Calculated properties

We ran SOGGA on a (100) slab of orthorhombic In4GaN5 (Imm2) (6.9 Å slab) and found that its electron affinity is 4.49 eV. When molybdenum incorporated on the iron sublattice in CsCl-type iron monosilicide (1-in-16 replacement) is calculated with DFT-r2SCAN, the substitution energy is 1.33 eV.